DFT results

- monoclinic Co5Pt2 (C2/m): r²SCAN+DMFT at 600 K with a fixed double counting, paramagnetic, with an assumed rate for phonons ρ_DMFT(600 K) 27 μΩ-cm
- monoclinic MnFeSi2 (P2_1), double counting: fixed, bands: r2scan, kelvin: 600: r²SCAN+DMFT at 600 K with a fixed double counting, paramagnetic, with an assumed rate for phonons (remark: with mostly assumed scattering) ρ_DMFT(600 K) 204 μΩ-cm